First-principles data

Task: estimate the PBEsol result for Si: silicon with 3 O and 1 Si added, structure 39cb1b.
Answer: energy relative to the initial configuration -1.82 eV